Simulation summary

Sr₂RhIrAl₄ [Amm2] was studied in r²SCAN, where its bulk elastic modulus equals 63 GPa.
Within r2SCAN+rVV10, YScTe2 [P-3m1] is found to have a bulk elastic modulus of 68 GPa.
Ca₂TiIr₄Ge₃ [P4̄m2] was studied in r²SCAN, where its bulk elastic modulus equals 146 GPa.
PdPt6Zn5 [Immm] was studied in r²SCAN, where its bulk elastic modulus equals 201 GPa.